Compound  Symmetry  System  Method  Remark  Result  experiment
312 MAX phase Ti$_3$C$_2$Sn  -  -  rev-vdW-DF2  -  density of states within about 0.4 eV of the Fermi level 0.343 states/eV per atom  -
rhombohedral InGa$_5$Al$_2$P$_8$  R3m, rhombohedral  -  GGA-PBEsol  doubtful  mean electron mass 0.33 electron masses  -
rhombohedral Sc$_2$Co$_3$Ga  R$\bar{3}$m, rhombohedral  at 2.5 GPa  HSE  -  computed band gap 0.00 eV  -
trigonal Zr$_2$MoSe$_3$Te$_3$  P3m1, trigonal  -  GGA-PBEsol  -  density of states within about 0.2 eV of the Fermi level 0.356 states/eV per atom  -
CsCl-type cobalt monosilicide  -  -  HSE  -  energy of formation -0.33 eV per atom  CoSi (FeSi type, P213): formation enthalpy = -24 kcal/mol
cubic Ru$_2$Si  Fm$\bar{3}$m, cubic  at 4 GPa  HSE  -  volume 14.1 Å³ per atom  -
tetragonal Cu2ScAlSe4  I-42m  +1.5% equibiaxial strain in (001)  GGA-PBEsol  doubtful  static permittivity 11.4  -
indium monoantimonide-I  -  +2.4% uniaxial strain along [001]  HSE  -  computed band gap 0.18 eV  unstrained InSb (ZnS type, F-43m): band gap = 0.17 eV (298 K)
cubic Zn$_6$HfO$_8$  Fm$\bar{3}$m, cubic  -  HISS  -  elastic constant C44 89.48 GPa; Poisson's ratio (Hill average) 0.326; longitudinal speed of sound in a polycrystal 5.840 km/s; transverse speed of sound in a polycrystal 2.965 km/s; elastic Debye temperature 450.2 K  -
orthorhombic LiSrP  Cmcm, orthorhombic  -  GGA-PBEsol  -  elastic Debye temperature 411.1 K  -
insoluble anhydrite (anhydrous calcium sulfate)  -  +0.8% uniaxial strain along [100]  DFT-LDA  -  energy relative to the unstrained cell 0.370 meV/atom; uniaxial stress, positive in tension 1.157 GPa  -
half-Heusler HfRhAs  F$\bar{4}$3m, cubic  -  PET-OMAD-S+D3(BJ) (machine-learned potential)  without LO-TO splitting  top optical phonon 214 cm⁻¹  -
tetragonal Hf$_2$WN$_3$  I4/mmm, tetragonal  -  r²SCAN  -  density of states within about 0.2 eV of the Fermi level 0.394 states/eV per atom; Drude plasma energy (mean over directions) 6.953 eV; Drude plasma energy (in the basal plane) 8.433 eV; Drude plasma energy (along c) 1.675 eV; resistivity times mean free path, ρλ (mean over directions) 7.665 10⁻¹⁶ Ω m²; resistivity times mean free path, ρλ (in the basal plane) 5.215 10⁻¹⁶ Ω m²  -
hexagonal AuInBi  P6$_3$mc, hexagonal  -  PET-OMat-S (machine-learned potential)  -  bulk modulus 51 GPa  -
Ta2V  P4/nmm  -  r²SCAN  -  density 13.80 g/cm³; mean distance to the nearest neighbour 2.745 Å; lattice constant a 3.209 Å; lattice constant c 9.643 Å; mean distance from the V site to its 14 nearest neighbours 2.903 Å  -
L12 PtPd$_3$  Pm$\bar{3}$m, cubic  -  r²SCAN  -  density of states within about 0.2 eV of the Fermi level 1.879 states/eV per atom; mean Fermi velocity 2.740 10⁵ m/s  -
trigonal TiV$_2$Rh$_9$  P$\bar{3}$m1, trigonal  -  r²SCAN  -  volume 13.6 Å³ per atom  -
tetragonal Ti$_3$WAu$_2$  P4/mmm, tetragonal  -  MACE-MPA-0 (machine-learned potential)  -  volume 17.0 Å³ per atom  -
In3Ga2Al2Sb7  R3m  -  GGA-PBEsol  -  volume 31.3 Å³ per atom  -
hexagonal La$_2$Ni$_2$I  P$\bar{6}$m2, hexagonal  -  GGA-PBEsol  -  density of states within about 0.2 eV of the Fermi level 0.956 states/eV per atom; Drude plasma energy (mean over directions) 2.446 eV; Drude plasma energy (in the basal plane) 2.779 eV; Drude plasma energy (along c) 1.581 eV; resistivity times mean free path, ρλ (mean over directions) 21.93 10⁻¹⁶ Ω m²; resistivity times mean free path, ρλ (in the basal plane) 17.17 10⁻¹⁶ Ω m²  -
monoclinic Ba$_2$Bi$_2$O$_2$Se$_3$  C2/m, monoclinic  -  r²SCAN  doubtful  hole mass (harmonic mean over directions) 0.639 m_e  -
monoclinic BaSrCd$_4$N$_4$  C2/m, monoclinic  -  GGA-PBEsol  doubtful: it relaxed to a cell whose proportions differ from the given one's by over 8%  transverse speed of sound in a polycrystal 2.674 km/s; elastic Debye temperature 345.9 K  -
tetragonal SnMoO$_4$  I4$_1$md, tetragonal  -  HSE  not the ground state; doubtful  computed band gap 0.62 eV  -
tetragonal Zr$_3$Sc$_3$Ru$_2$Pd$_4$  I4/mmm, tetragonal  -  rVV10  -  density of states within about 0.4 eV of the Fermi level 0.734 states/eV per atom  -